Within hybrid DFT (HSE06), the nitrogen–nitrogen complex (Nᵢ–Nᵢ) in monoclinic hafnia (space group P2₁/c, no. 14) (charge -1, spin 1/2, about Ci symmetry) is found to have a total hafnium spin population of 0.19 electrons, a total nitrogen spin population of 0.72 electrons and a total oxygen spin population of 0.09 electrons. Within DD-PBE0 on HSE06 geometries, a vacancy of O next to a vacancy of Zr in HfZrO4 (space group Pc) (polar orthorhombic phase, Hf and Zr in alternate (001) planes, charge -1, spin 1/2, on the O site with 1 Hf and 2 Zr at a mean 2.11 Å, about C1 symmetry) (remark: this charge is never the stable one) is found to have a total hafnium spin population of -0.02 electrons, a total oxygen spin population of 1.02 electrons and a total zirconium spin population of -0.01 electrons. An oxygen divacancy (V_O–V_O) in HfSiO₄ (hafnium orthosilicate) (space group I4₁/amd, no. 141) (charge +1, spin 1/2, about C2v symmetry) was studied in DD-PBE0 on HSE06 geometries, where its total hafnium spin population equals 0.30 electrons, its total oxygen spin population equals 0.28 electrons and its total silicon spin population equals 0.42 electrons.